Mo [Im-3m] (in shear on (112) along [11-1], other stresses relaxed) was studied in r²SCAN (remark: past the first instability in r2SCAN), where its shortest Mo-Mo distance (among the unstrained crystal's neighbours, at the highest stress) equals 2.63 Å and its longest Mo-Mo distance (among the unstrained crystal's neighbours, at the highest stress) equals 3.43 Å.
the (50-51) twin in WC-type MoP was studied in r²SCAN (remark: a lower structure may exist; may depend on the cell's size), where its shortest Mo-Mo distance equals 2.85 Å, its shortest Mo-P distance equals 2.31 Å and its shortest P-P distance equals 2.58 Å.